CrMnCoSi (chromium manganese cobalt silicide) (F-43m, No. 216), (110) surface plane, 7.9 Å film; PBEsol (remark: doubtful); nearest-neighbor distance averaged over all atoms 2.387 angstrom; film thickness measured between the outermost atomic centers 6.092 angstrom; shortest interatomic contact 2.344 angstrom
Ga2Al2AsSb3 (Cm), (010) surface, 10.7 Å film; r2SCAN; calculated bandgap 0.83 eV
Zn3Al2Sn3N8 (zinc aluminum tin nitride) (P-4, No. 81), neutral Al_i center, 32-atom cell, from the pure elements; SG4 (remark: doubtful: it includes the strain energy of another functional's geometry); E_f 2.88 eV
In2AlBSb4 (Amm2, No. 38); PBEsol; mean atomic volume 28.6 Å^3/atom
V4Pt (R-3m); PET-MAD-S 1.6 (machine-learned potential); lowest ω_opt(Γ) (< 0 if imaginary) 152.3 cm⁻¹
intermetallic FeIr3 (P4/mmm, No. 123), W_Fe center, 1 in 8; OFR2; N(E) within ~0.4 eV of EF 0.944 states/eV per atom; spin polarization around the Fermi energy 2.23 %; net spin magnetization integrated over the cell 3.063 μ_B; largest single-site spin moment (m_max) 2.762 μ_B
intermetallic SrPdAl3(100) (I4mm, No. 107), 6.5 Å film; r²SCAN+rVV10; work function φ 3.53 eV
HfSi2C3 (Imm2); HSE06; calculated density 6.279 g cm⁻³; nearest-neighbor distance averaged over all atoms 1.924 angstrom; average distance d_avg from Hf to the 4 nearest atoms 2.153 angstrom